Cs<sub>2</sub>CaCe<sub>2</sub>Se<sub>6</sub> (C2/m) by HSE06 => calculated least direct gap 2.08 eV, calculated band gap with spin-orbit coupling 1.97 eV
CsTl2UCl6 (R3) by r²SCAN+U => electrons per atom (filled shells, U 5f) 3.2, band centre from the valence band top (filled shells, U 5f) -0.08 eV, electrons per atom (filled shells, Cl 3p) 5.5, band centre from the valence band top (filled shells, Cl 3p) -3.98 eV
Gd<sub>4</sub>VO<sub>4</sub>Se<sub>4</sub> (C2/m) by r2SCAN => field gradient Vzz (V) -4.98 ×10²¹ V/m², field gradient's asymmetry (V) 0.02, quadrupole coupling size (V) 6.26 MHz, highest NQR line (V) 1.34 MHz
Cs<sub>2</sub>Mg(SCN)<sub>4</sub>·2H<sub>2</sub>O (C2/c) by r²SCAN+rVV10 => elastic constant (C44) 5.9 GPa, elastic constant (C55) 12.5 GPa, elastic constant (C66) 5.3 GPa, elastic constant (C15) 6.0 GPa, elastic constant (C25) -0.9 GPa, elastic constant (C35) -3.2 GPa
Na<sub>2</sub>FeIrO<sub>6</sub> (Cm) by r²SCAN+U => calculated band gap 0.00 eV
Ba<sub>2</sub>AgTeO<sub>6</sub> (I4/m) by r2SCAN => electron mass (in the ab plane) 2.7 m_e, electron mass (along c) 6.1 m_e
lanthanum hexaboride (LaB<sub>6</sub>) (Pm-3m) by r2SCAN => interband ε2 (0.5 eV) 6.3, interband ε2 (0.75 eV) 1.4, interband ε2 (1 eV) 0.55, interband ε2 (1.25 eV) 0.30, interband ε2 (1.5 eV) 0.22, interband ε2 (2 eV) 1.1
Ca<sub>3</sub>PdN (Pmma) by r2SCAN => nearest neighbours (Ca–N) 2.31 Å, nearest neighbours (Pd–Pd) 2.88 Å
Ti<sub>6</sub>ZnIn<sub>3</sub> (P2<sub>1</sub>/m) by r2SCAN => nearest neighbours (Ti–Ti) 2.78 Å, nearest neighbours (Ti–Zn) 2.83 Å, nearest neighbours (Ti–In) 2.90 Å
FeNiAl<sub>2</sub> (Fm-3m) by r2SCAN => states at the Fermi level per eV per atom of its element (Fe 3d) 0.62, states at the Fermi level per eV per atom of its element (Ni 3d) 0.23, states at the Fermi level per eV per atom of its element (Al 3p) 0.12
Fe<sub>2</sub>Ti<sub>3</sub>Nb(PO<sub>4</sub>)<sub>6</sub> (P1) by r²SCAN+U => volume 12.6 Å³/atom
BiFeOTe2 (P1) by r2SCAN => mean Bader charge (Bi) 1.40 e, mean Bader charge (Fe) 0.91 e, mean Bader charge (O) -1.24 e, mean Bader charge (Te) -0.54 e
Ba<sub>2</sub>AuZn<sub>2</sub> (C2/m) by r2SCAN => states at the Fermi level 0.72 per eV per atom
NaBa6 (P-1) by r2SCAN => calculated band gap 0.00 eV
CaLaSeS (R3m) by r²SCAN+rVV10 => quadrupole coupling size (La) 9.38 MHz, highest NQR line (La) 2.01 MHz, field gradient Vzz (Se) 1.13 ×10²¹ V/m², field gradient's asymmetry (Se) 0.00, field gradient Vzz (S) -0.34 ×10²¹ V/m², field gradient's asymmetry (S) 0.00
MgTe<sub>2</sub>O<sub>5</sub> (Pbcn) by r2SCAN => electron mass (along c) 0.68 m_e, electron mass (along b) 1.3 m_e, electron mass (along a) 2.7 m_e
Na3Mn2PaTe6 (C2/m) by r²SCAN+rVV10 => mean Bader basin volume (Na) 10.0 Å³, mean Bader basin volume (Mn) 14.3 Å³, mean Bader basin volume (Pa) 21.9 Å³, mean Bader basin volume (Te) 44.3 Å³
SrMgPdZn<sub>2</sub> (Imm2) by r2SCAN => field gradient Vzz (Sr) 3.99 ×10²¹ V/m², field gradient's asymmetry (Sr) 0.30, quadrupole coupling size (Sr) 29.4 MHz, highest NQR line (Sr) 4.87 MHz, field gradient Vzz (Mg) -0.49 ×10²¹ V/m², field gradient's asymmetry (Mg) 0.96
Sc<sub>2</sub>PdPt (Fm-3m) by r2SCAN => wavelength (dip in reflectance) 430 nm, reflectance (dip in reflectance) 18 %
W<sub>2</sub>Fe<sub>3</sub>Pt<sub>4</sub> (C2/m) by r²SCAN + spin-orbit coupling => magnetic anisotropy constant 1.81 MJ/m³, magnetic anisotropy energy 0.48 meV per magnetic atom, magnetic anisotropy field 7.2 T, magnetic hardness parameter 2.38, bound on the energy product 80 kJ/m³, spin magnetisation 0.63 T
NaCrVSe<sub>4</sub> (Pm) by r2SCAN => other spins edge below the valence band top 0.12 eV, other spins edge above the conduction band bottom 0.94 eV
LaTa4O12 (Im-3m) by r2SCAN => states at the Fermi level 0.20 per eV per atom
MoNi<sub>2</sub>Pt<sub>9</sub> (P4/mmm) by r2SCAN => states at the Fermi level per eV per atom of its element (Mo 4d) 1.38, states at the Fermi level per eV per atom of its element (Ni 3d) 1.09, states at the Fermi level per eV per atom of its element (Pt 5d) 0.78
lutetium scandate (LuScO<sub>3</sub>) (P6<sub>3</sub>cm) by r2SCAN => energy above hull 45 meV/atom, cohesive energy 7.19 eV/atom, density 6.89 g/cm³